| Compound | System | Theory | Remark | ¹⁷O C_Q [MHz] |
|---|---|---|---|---|
| amorphous InGaZnO4 of low density (5.53 g/cm³) | O atom (bonded to 3 In and 1 Zn; 3.35 Å from the defect) at an O vacancy holding one H (charge +1; as H on metal; the missing O was bonded to 1 Ga and 2 Zn; nearest metals Ga at 1.7 Å, Zn at 2.0 Å, Ga at 3.0 Å, Zn at 3.1 Å and Ga at 3.7 Å) | LAK on r2SCAN geometries | such values missed their lab check; a learned potential made the glass | -2.44 |